Crystal & Symmetry & System & Method & Remark & Result \\
\hline
ScPd$_2$Ni & P4/mmm & V$_{\mathrm{Sc}}^{0}$ defect, 32-atom supercell & HISS & doubtful: the cells may be in different spin or electronic states, so their differences needn't come from the stated change & density of states N(E) averaged over approximately E$_F$ ± 0.4 eV 0.176 states/eV per atom; near-E$_F$ spin polarization -16.94 %; cell spin magnetic moment 7.573 μB; maximum local spin moment 0.983 μB \\
Nb$_2$Rh$_2$AsP & P2$_1$/m & - & r²SCAN & - & density of states N(E) averaged over approximately E$_F$ ± 0.4 eV 0.557 states/eV per atom; G$_{Hill}$ 81.88 GPa; VRH Young's modulus 218.9 GPa; ΔE$_{mix}$ vs. Pnma NbRhP and Pnma NbRhAs -2.313 meV atom⁻¹; Poisson's ratio (Voigt–Reuss–Hill average) 0.337; polycrystalline longitudinal sound velocity 5.983 km/s \\
TaNb14Rh & P4/mmm & - & HSE06 & - & density of states N(E) averaged over approximately E$_F$ ± 0.4 eV 0.961 states/eV per atom \\
Sc$_4$Pt$_3$Ag & R-3m & W$_{\mathrm{Sc}}$ defect (8-fold site), 1 out of 16 & GGA-PBEsol & - & density of states N(E) averaged over approximately E$_F$ ± 0.4 eV 0.737 states/eV per atom \\
GeSi$_8$C$_3$ & Pmm2 & - & GFN1-xTB (tight binding) & - & density of states N(E) averaged over approximately E$_F$ ± 0.4 eV 0.182 states/eV per atom \\
Mg$_{15}$Mn & P-6m2 & - & HISS & - & density of states N(E) averaged over approximately E$_F$ ± 0.4 eV 0.322 states/eV per atom; near-E$_F$ spin polarization -4.53 %; maximum local spin moment 4.734 μB \\
MoPd$_{12}$Au$_3$ & P4/mmm & - & LDA & - & density of states N(E) averaged over approximately E$_F$ ± 0.4 eV 1.105 states/eV per atom \\
Zr$_4$ZnN$_3$ & P6$_3$/mmc & Ni$_{\mathrm{Zn}}$ defect, 1 out of 6 & HSE06 & - & density of states N(E) averaged over approximately E$_F$ ± 0.4 eV 0.331 states/eV per atom \\
Ca$_2$MgCu$_4$Si$_3$ & C222 & Y$_{\mathrm{Ca}}$ defect, 1 out of 6 & r2SCAN+SOC & - & density of states N(E) averaged over approximately E$_F$ ± 0.4 eV 0.395 states/eV per atom \\
Mg$_3$Y$_4$Sn & R-3m & Pb$_{\mathrm{Mg}}$ defect (next to 3 Mg, 3 Sn and 8 Y), 1 out of 12 & OFR2 & - & density of states N(E) averaged over approximately E$_F$ ± 0.4 eV 0.738 states/eV per atom \\
Ba$_4$Y$_4$SbAs$_3$ & Amm2 & - & vdW-DF-C09 & - & density of states N(E) averaged over approximately E$_F$ ± 0.4 eV 1.077 states/eV per atom \\
Ca7Sn2GeN2 & Cmmm & - & HSE06 & - & density of states N(E) averaged over approximately E$_F$ ± 0.4 eV 0.117 states/eV per atom \\
PtPd$_5$GeSi$_2$ & Amm2 & Zn$_{\mathrm{Pd}}$ defect (site 3 of 3), 1 out of 20 & HSE12s & - & density of states N(E) averaged over approximately E$_F$ ± 0.4 eV 0.141 states/eV per atom \\
MoPd$_{12}$ & Im-3 & Mo$_{\mathrm{i}}^{0}$ defect, 26-atom supercell & LAK & - & density of states N(E) averaged over approximately E$_F$ ± 0.4 eV 0.908 states/eV per atom \\
RuCo$_2$Cu & R3m & - & GGA-PBEsol & - & density of states N(E) averaged over approximately E$_F$ ± 0.4 eV 1.187 states/eV per atom; near-E$_F$ spin polarization -25.26 %; maximum local spin moment 1.661 μB \\
WMoIrRh & Pmmm & Mn substituting for Rh, 1 in 8 & r²SCAN & - & density of states N(E) averaged over approximately E$_F$ ± 0.4 eV 0.555 states/eV per atom; near-E$_F$ spin polarization -7.53 %; cell spin magnetic moment 2.583 μB; maximum local spin moment 3.029 μB \\
La$_8$AsTe$_4$S$_3$ & R-3m & V$_{\mathrm{La}}^{0}$ defect (next to 3 S and 3 Te), 32-atom supercell & GGA-PBEsol & - & density of states N(E) averaged over approximately E$_F$ ± 0.4 eV 0.471 states/eV per atom \\
Sc$_3$Pd$_2$Al$_2$Ga$_2$ & Pm & - & TPSS & - & density of states N(E) averaged over approximately E$_F$ ± 0.4 eV 0.576 states/eV per atom \\
K$_3$Na$_3$Nb$_8$P$_5$O$_{35}$ & R32 & Cl$_{\mathrm{O}}$ defect (site 6 of 7), 1 out of 35 & r²SCAN & - & density of states N(E) averaged over approximately E$_F$ ± 0.4 eV 0.162 states/eV per atom \\
LaPt$_2$Zn$_2$ & I4/mmm & Cd$_{\mathrm{Zn}}$ defect, 1 out of 10 & GGA-PBEsol & - & density of states N(E) averaged over approximately E$_F$ ± 0.4 eV 0.445 states/eV per atom \\
Ta$_2$Mo$_3$CrC$_6$ & P3m1 & C$_{\mathrm{i}}^{0}$ defect, 48-atom supercell & r²SCAN & - & density of states N(E) averaged over approximately E$_F$ ± 0.4 eV 0.338 states/eV per atom \\
Ti$_3$GaC & R-3m & - & GGA-PBEsol & - & density of states N(E) averaged over approximately E$_F$ ± 0.4 eV 0.656 states/eV per atom \\
Y$_8$Pt$_3$PSe$_4$ & R-3m & V$_{\mathrm{Se}}^{0}$ defect (site 2 of 2), 32-atom supercell & r²SCAN & - & density of states N(E) averaged over approximately E$_F$ ± 0.4 eV 0.664 states/eV per atom \\
InSn$_2$Sb$_3$ & I4/mmm & Te$_{\mathrm{Sb}}$ defect (next to 1 In and 5 Sn), 1 out of 15 & LDA & - & density of states N(E) averaged over approximately E$_F$ ± 0.4 eV 0.482 states/eV per atom \\